clean p(2×2)-reconstructed Ge(100) surface with asymmetric dimers, band of the Ge-O stretch of O bonded to Ge and Mo (one mode per cell) at the reacting site after the step MoO2Cl2 → MoO2Cl* + Cl*, 1.3 nm² cell
functional: PBEsol
remark: not checked against measurements; the product may have lower forms
infrared intensity per cell for polarization perpendicular to the surface: 4.9 km/mol

unsupported 6-cation-layer (001) slab cleaved from ferroelectric o-Hf0.5Zr0.5O2 (Pca21), polar axis c, Hf and Zr in alternate planes, with 1 × (O replaced by 2 Cl) on each face per 26 Å² cell, faces named by its polarization as cut
functional: LDA on r²SCAN+rVV10 geometries
remark: not checked against measurements; the film left that phase as it relaxed, and what it became depends on the search; rough, as the bare film leaves this phase
ΔE_rxn per O exchanged for 2 Cl (clean-slab reference, HCl consumed, H2O formed, negative if favored): -1.229 eV

rutile TiO2 (space group P42/mnm), Co on Ti's site, charge +1, spin 1, about C1 symmetry, nucleus: O with 3 Ti at 1.87 to 2.01 Å, 2.79 Å from the atom with the most spin
functional: HSE06
remark: this charge is never the stable one
smallest-magnitude principal value of the ¹⁷O hyperfine tensor: -0.22 MHz
¹⁷O principal hyperfine coupling constant (middle by magnitude): -0.44 MHz
¹⁷O principal hyperfine coupling constant (largest in magnitude): -5.34 MHz
core-polarisation term of the isotropic ¹⁷O HFCC: 1.31 MHz

amorphous GaF3 (a-GaF3), top Ga atom (originally bonded to 5 F) carrying 2 Me2amd (the surface has 2 F fewer; Me2amd = N,N'-dimethylacetamidinate), 1.39 nm² cell
functional: r²SCAN+rVV10
remark: one site of one small amorphous model
Bader charge on Ga: 1.93 e
total ligand charge from Bader analysis: -0.81 e
outward displacement of the Ga atom: 0.60 Å
shortest gallium–surface bond length: 1.94 Å
remaining back-bond count of the Ga atom to the surface: 2

amorphous indium-gallium oxide (2:1 In:Ga), O atom (bonded to 4 In; 3.32 Å from the defect) at an O vacancy (charge 0; the missing O was bonded to 1 In and 2 Ga; nearest metals Ga at 1.7 Å, Ga at 2.0 Å, In at 2.4 Å, In at 2.9 Å and Ga at 3.7 Å)
functional: LAK on r²SCAN geometries
remark: such values missed their lab check; a learned potential made the glass; it may ionize in a larger cell; the sign means little, as η is near 1
C_Q(¹⁷O): -2.12 MHz

bare monoclinic HfO2(001), Cl atom (bonded to 2 Hf of the surface; Cl-surface Hf 2.54 to 2.76 Å) of reacted Si2Cl6 (split into Cl4Si2 (on O) and 2 × Cl (on Hf)), coverage 0.95 per nm²
functional: r²SCAN ΔSCF on r²SCAN+rVV10 geometries
remark: its lab check passed, but had no case like this; the surface is metastable, as it has a lower form; other products may be lower
BE(Cl 2p3/2) relative to E_vac of the surface prior to adsorption (single-line experimental calibration): 203.60 eV

ScAl3 (space group Pm-3m), L12 structure, in shear on (001) along [100], other stresses relaxed
functional: RPBE
remark: not checked against measurements; in r2SCAN an instability sets in before the peak; the crystal gives way abruptly
engineering shear strain at peak shear stress: 29.8 %

monoclinic ZrO2, Ti_Zr-V_O associate, charge +1, spin 1/2, on the O site with 3 Zr at a mean 2.09 Å, about C1 symmetry, nucleus: O with 2 Zr at 2.00 to 2.12 Å and 1 Ti at 2.11 Å, 2.11 Å from the atom with the most spin
functional: DD-PBE0 on HSE06 geometries
remark: the sign means little, as η is near 1
¹⁷O NQCC: 1.77 MHz

amorphous In-Zn oxide (In:Zn = 1:3), O atom (neighbours Zn at 1.95 Å (which has 4 O), Zn at 1.97 Å (4 O), Zn at 2.14 Å (4 O), In at 2.19 Å (5 O); 2.58 Å from the defect) at interstitial H (charge -1; as H on metal; nearest metals Zn at 1.7 Å, Zn at 1.8 Å, Zn at 2.4 Å, Zn at 3.0 Å and Zn at 3.3 Å)
functional: LAK ΔSCF on r²SCAN geometries
remark: not checked against measurements; a learned potential made the glass; it may ionize in a larger cell; usually not the lowest form at this charge; without the cell's charged background, about 0.2 eV higher per unit of positive charge
O 1s binding energy relative to the average for oxygen in the defect-free film: -0.69 eV

Sr4Hf3O10 member of the Ruddlesden-Popper homologous series, (001) film at -2% biaxial strain, space group P21/c, the ideal Ruddlesden-Popper cell's axes a ≤ b, single domain at 0 K and fixed strain
functional: r²SCAN+rVV10 with PBEsol's Born charges and ε∞
remark: not checked against measurements; the Ruddlesden-Popper cell can't hold tilts that may lower it
average static dielectric constant: 25.5
out-of-plane static dielectric constant: 18.4
static relative permittivity along the a axis: 29.1
zero-frequency dielectric constant for E ∥ b: 29.1
static dielectric constant along c: 18.4

sinoite (Si2N2O), Sb_Si, net spin 0 μB at charge -1 and 1 μB at charge -2
functional: r2SCAN
remark: one charge is never the lowest (negative U); the same atoms are lower as another defect; such energies were too low in their lab check
vertical electron photoionization energy of the defect in charge state -2: 2.20 eV
vertical emission energy for radiative capture of a hole by the defect in charge state -2: 3.43 eV

amorphous indium-gallium oxide (1:2 In:Ga), O atom (neighbours Ga at 1.86 Å (which has 5 O), Ga at 1.93 Å (5 O), In at 2.44 Å (6 O); 2.87 Å from the defect) at an O vacancy (charge +2; the missing O was bonded to 1 In and 2 Ga; nearest metals Ga at 2.1 Å, Ga at 2.4 Å, Ga at 2.8 Å, In at 3.2 Å and Ga at 3.4 Å)
functional: r²SCAN ΔSCF
remark: not checked against measurements; a learned potential made the glass; includes a lasting rearrangement of the glass; without the cell's charged background, about 0.2 eV higher per unit of positive charge
O 1s binding energy relative to the average for oxygen in the defect-free film: -0.58 eV